DFT results

Crystal  Space group  System  Functional  Remark  E_opt (vertical), hole photoionization to the valence band from charge +1 [eV]
monoclinic hafnium oxide  P2_1/c  F interstitial defect, net spin 2 μB at charge +1 and 1 μB at charge 0, in a metastable form at charge 0  HSE  the same atoms are lower as another defect; the host also self-traps holes; such energies were too low in their lab check  2.14